DFT results

AlN (aluminum nitride), Zn–Ti defect pair (Zn_Al–Ti_Al), charge -1, spin 1/2, about Cs symmetry, nucleus: Al with 4 N at 1.85 to 1.90 Å, 3.19 Å from the atom with the most spin, mean of 2 alike by PBEsol on HSE06 geometries (remark: the isotropic part lacks core polarization) => ²⁷Al Fermi contact coupling A_iso 13.9 MHz, b(²⁷Al) = (A∥ − A_iso)/2 1.05 MHz
alpha-aluminum oxide, substitutional Pb impurity at the Al site (Pb_Al), charge 0, spin 1/2, about C3 symmetry, nucleus: Al with 6 O at 1.81 to 1.99 Å, 3.17 Å from the atom with the most spin, mean of 3 alike by DD-PBE0 on HSE06 geometries (remark: the isotropic part lacks core polarization) => ²⁷Al Fermi contact coupling A_iso -5.04 MHz, b(²⁷Al) = (A∥ − A_iso)/2 0.37 MHz